Calculated properties

NiCl₂_ad on the mixed Al–Ni termination of NiAl(110) already covered by Ni adatoms at an areal density of 22.4 nm⁻², slab cell with a surface area of 0.94 nm²; r2SCAN+rVV10//rev-vdW-DF2 (remark: the same calculation in rev-vdW-DF2 missed its lab check on clean surfaces; the surface itself rearranges; may include the slab's own magnetism; the layer rearranges into a higher form than its reference, and a lower one may exist; an adsorbed state may be short-lived); adsorption energy (negative if bound): -3.97 eV; change in adsorption energy from the clean surface (positive if weaker): -1.21 eV
SiH₂Cl₂ on the Si-terminated RhSi(011) surface (MnP type, axes b < a < c) with a precoverage of 8.8 Cl per nm², slab cell with a surface area of 1.58 nm²; RPBE//rev-vdW-DF2 (remark: the same calculation in rev-vdW-DF2 missed its lab check on clean surfaces); adsorption energy (negative if bound): 0.26 eV
RuCl₄ on Ru(0001) with 7.9 preadsorbed NH per nm², slab cell with a surface area of 1.02 nm²; optB88-vdW//rev-vdW-DF2 (remark: the same calculation in rev-vdW-DF2 missed its lab check on clean surfaces); adsorption energy (negative if bound): -4.67 eV
SiCl4 adsorbed on Si-terminated Mo3Si(110) precovered with 8.9 Si per nm², 1.35 nm² cell; RPBE//rev-vdW-DF2 (remark: the same calculation in rev-vdW-DF2 missed its lab check on clean surfaces); adsorption energy (negative if bound): 0.25 eV; change in adsorption energy from the clean surface (positive if weaker): -0.05 eV
Si₂Cl₆ adsorbed on silicon-terminated PtSi(011) (lattice axes b < a < c) with a precoverage of 15.8 Si per nm², slab cell with a surface area of 1.58 nm²; RPBE//rev-vdW-DF2 (remark: the same calculation in rev-vdW-DF2 missed its lab check on clean surfaces; the search may have missed a lower arrangement of the layer); adsorption energy (negative if bound): 0.47 eV; change in adsorption energy from the clean surface (positive if weaker): 0.12 eV
O₃ on Ir(111) with 2.9 preadsorbed CH₂CHCH₂ per nm², slab cell with a surface area of 1.03 nm²; optB88-vdW//rev-vdW-DF2 (remark: the same calculation in rev-vdW-DF2 missed its lab check on clean surfaces; an adsorbed state may be short-lived; it may split as it lands); adsorption energy (negative if bound): -3.01 eV
HNMe2 adsorbed on fluorinated α-Al2O3(0001), with 5.1 terminal F and 5.1 bridging F per nm², adsorbed without dissociation, 0.73/nm²; HSE06-D3//r2SCAN+rVV10 (remark: not checked against measurements; a bond of the surface opens); adsorption energy (negative if bound): -1.87 eV
atomic Cl adsorbed on Co/Si-terminated CoSi(100) precovered with 2.6 acac per nm², 1.56 nm² cell, acac: acetylacetonate; r2SCAN+rVV10//rev-vdW-DF2 (remark: the same calculation in rev-vdW-DF2 missed its lab check on clean surfaces; the slab's lower magnetic state isn't used); adsorption energy (negative if bound): -3.39 eV
adsorbed GeH₄ on the hydroxylated (001) surface of monoclinic HfO₂, with 7.6 bridging OH groups per nm², adsorbed without dissociation, 0.95/nm²; HSE06-D3//r2SCAN+rVV10 (remark: not checked against measurements); adsorption energy (negative if bound): -0.41 eV
Ta(NtBu)(NEt2)3 adsorbed on Si0.5Ge0.5(100)-(2×1), with one Cl on each dimer atom, adsorbed without dissociation, 0.41/nm²; rev-vdW-DF2//r2SCAN+rVV10 (remark: not checked against measurements; the gap nearly closes, so it's sensitive to the cell and method; one random arrangement of the alloy); adsorption energy (negative if bound): -0.64 eV
Si₂Cl₆ on fluorinated rutile TiO₂(110) (5.2 terminal F and 5.2 bridging F per nm²), adsorbed without dissociation, 0.87/nm²; rev-vdW-DF2//r2SCAN+rVV10 (remark: not checked against measurements; depends on the slab's thickness; the surface is metastable, as it has a lower form; at best metastable, as a reacted form is lower in r2SCAN+rVV10); adsorption energy (negative if bound): -0.39 eV
SiCl₄ on Si-terminated tetragonal WSi₂(112) in the presence of preadsorbed chlorine (4.8 × 10¹⁴ atoms/cm²), slab cell with a surface area of 1.24 nm²; optB88-vdW//rev-vdW-DF2 (remark: the same calculation in rev-vdW-DF2 missed its lab check on clean surfaces); adsorption energy (negative if bound): -0.37 eV; change in adsorption energy from the clean surface (positive if weaker): 0.15 eV
Al(CH3CH(CH2)CH3)3 adsorbed on Al/Sc-terminated Al3Sc(111) precovered with 10.3 Sc per nm², slab cell with a surface area of 2.03 nm²; rev-vdW-DF2 (remark: this method missed its lab check on clean surfaces; the surface itself rearranges); adsorption energy (negative if bound): -3.20 eV; change in adsorption energy from the clean surface (positive if weaker): -1.64 eV
MoO₂Cl₂ on the clean diamond(100)-(2×1) surface with symmetric dimers, adsorbed without dissociation, 0.99/nm²; r2SCAN+rVV10 (remark: this method missed its lab check; partly dissociated, with a bond stretched by over 18%); adsorption energy (negative if bound): -2.93 eV
NF₃(ads) on clean Al(111), adsorbed without dissociation, 0.91/nm²; vdW-DF2 (remark: the same calculation in r2SCAN+rVV10 missed its lab check; at best metastable, as a reacted form is lower in r2SCAN+rVV10); adsorption energy (negative if bound): -0.18 eV
HCOOH adsorbed on Mo(321) precovered with 1.8 acac per nm², 1.67 nm² cell, acac: acetylacetonate; r2SCAN+rVV10//rev-vdW-DF2 (remark: the same calculation in rev-vdW-DF2 missed its lab check on clean surfaces; the layer has a lower arrangement that the search missed); adsorption energy (negative if bound): -2.07 eV